Ni2AuSn4 [R-3m], at 8 GPa | PBEsol | calculated band gap: 0.00 eV
Os2Ir [C2/m] | r2SCAN | formation energy: 0.06 eV/atom
Pd5Ge [C2/m] | WC (remark: doubtful: it includes the strain energy of another functional's geometry) | formation energy: -0.31 eV/atom
Mg4Nb2Se9 [P63/m] | MACE-MPA-0+D3(BJ) (machine-learned potential) | lowest optical phonon at the zone centre (negative if imaginary): -119.0 cm⁻¹
HfNbAg [I4mm] | LDA | volume: 17.8 Å³/atom
RbCrI3 [C2/m] | PBEsol+DMFT | largest lasting moment of a d shell in the paramagnet: 4.075 μB | largest instantaneous moment of a d shell: 4.140 μB
La2MnAlO6 [R-3] | PBEsol | lowest optical phonon at the zone centre (negative if imaginary): -131.6 cm⁻¹
Na2SeS [P63mc], -1.6% biaxial strain in the (10-10) plane | GW (G0W0 from r2SCAN) | calculated band gap: 2.75 eV
VPtTe4 [P2/m] | rev-vdW-DF2 | volume: 25.8 Å³/atom
infinite-layer SrCuO2 [P4/mmm], at 8 GPa | r2SCAN | density of states within about 0.2 eV of the Fermi level: 0.168 states/eV per atom | mean Fermi velocity: 7.031 10⁵ m/s
In5AsAlP7 [R3m], -3% biaxial strain in the (0001) plane | OFR2 | calculated band gap: 0.00 eV
Ga7AlN8 [Cm], at 4 GPa | r2SCAN | lattice constant a: 21.26 Å | lattice constant b: 3.158 Å | lattice constant c: 5.468 Å | density: 5.871 g/cm³ | mean distance to the nearest neighbour: 1.920 Å | shortest distance from Al to its first shell of neighbours: 1.884 Å
Zr2SnS2Se4 [P3m1] | MS-PBEl | hole mass (harmonic mean over directions): 0.293 m_e
Cs2HfBr5I [I4mm], -1% biaxial strain in the (110) plane | r2SCAN | volume: 38.0 Å³/atom
FeCo2PtN [P4/mmm], +2% biaxial strain in the (001) plane | LDA | calculated band gap: 0.00 eV
Ti3Rh2In3 [P-62m] | WC (remark: doubtful: it includes the strain energy of another functional's geometry) | formation energy: -0.51 eV/atom
Lu2Pb2O7 [Fd-3m], on the lattice of Lu2Ru2O7 | HSE06 | calculated band gap: 2.97 eV
FeCu3Ni3 [R3m] | EAM (force field) (remark: without LO-TO splitting) | highest zone-center phonon frequency: 295 cm-1
La2Rh3Al [R-3m] | WC | formation energy: -0.84 eV/atom
Al2PSb [Pmc21] | LDA (remark: doubtful: it includes the strain energy of another functional's geometry) | formation energy: -0.33 eV/atom
NaLaTa2O6 [Fm-3m] | r2SCAN | density: 8.013 g/cm³ | mean distance to the nearest neighbour: 2.168 Å | lattice constant a: 8.009 Å | mean distance from the Na site to its 12 nearest neighbours: 2.832 Å
WAu5 [P-62m], +2.4% biaxial strain in the (0001) plane | LAK | density of states within about 0.2 eV of the Fermi level: 0.489 states/eV per atom
Co3Ga2Ge [Cmmm], spins alternating (001) planes | r2SCAN | density of states within about 0.4 eV of the Fermi level: 0.380 states/eV per atom | largest spin moment on one atom: 0.852 μB
niobium monoselenide [P4/nmm] | r2SCAN | volume: 20.2 Å³/atom
titanium monosilicide [Cmmm], +1.5% uniaxial strain along [001] | SG4 | density of states within about 0.2 eV of the Fermi level: 0.533 states/eV per atom | mean Fermi velocity: 4.355 10⁵ m/s | energy relative to the unstrained cell: 1.716 meV/atom | uniaxial stress, positive in tension: 2.685 GPa
Hf4Ru5Zn [P4/mmm] | MACE-MPA-0 (machine-learned potential) | shear modulus (Hill average): 94.24 GPa | Young's modulus (Hill average): 243.8 GPa | elastic constant C11: 341.3 GPa | elastic constant C12: 130.8 GPa | elastic constant C13: 112.7 GPa | elastic constant C33: 379.0 GPa
Ni2Se3S [C2/m], +0.75% biaxial strain in the (010) plane | rev-vdW-DF2 | density of states within about 0.4 eV of the Fermi level: 0.504 states/eV per atom | energy relative to the unstrained cell: 0.682 meV/atom | mean in-plane stress, positive in tension: 0.952 GPa
TaCo4Al5 [P4/mmm], +1% biaxial strain in the (001) plane | AM05 | calculated band gap: 0.00 eV
Sr2MnNbO6 [Fm-3m] | r2SCAN | density of states within about 0.2 eV of the Fermi level: 0.166 states/eV per atom | spin polarisation near the Fermi level: 100 % | largest spin moment on one atom: 3.703 μB
Ga2Sn4BiAs [P1] | r2SCAN | density of states within about 0.4 eV of the Fermi level: 0.144 states/eV per atom | shear modulus (Hill average): 23.67 GPa | Young's modulus (Hill average): 60.44 GPa | highest zone-centre vibration of the computed cell: 229.1 cm⁻¹ | energy relative to the I-4 order: 7.538 meV/atom | Poisson's ratio (Hill average): 0.277
Ba7Y3S2 [Cmmm] | PBEsol | elastic Debye temperature: 154.8 K
Rb2MnBr4 [I4/mmm] | PBEsol (remark: not the ground state) | shear modulus (Hill average): 7.91 GPa | Young's modulus (Hill average): 20.84 GPa | elastic constant C11: 36.08 GPa | elastic constant C12: 8.58 GPa | elastic constant C13: 11.87 GPa | elastic constant C33: 35.44 GPa